Computed values

* CePtBi intermetallic (F4̄3m): the relaxation of a second structure type (r2SCAN) calculated change of the functional's gap to the ZrBeSi-type form -0.13 eV, change of volume to the ZrBeSi-type form -3.5 %
* ThIrBi intermetallic (F4̄3m): the relaxation of a second structure type (r2SCAN) calculated change of the functional's gap to the ZrBeSi-type form 0.00 eV, change of volume to the ZrBeSi-type form -6.3 %
* half-Heusler ZrPdSn: the relaxation of a second structure type (r2SCAN) calculated change of the functional's gap to the ZrBeSi-type form -0.56 eV, change of volume to the ZrBeSi-type form -10.0 %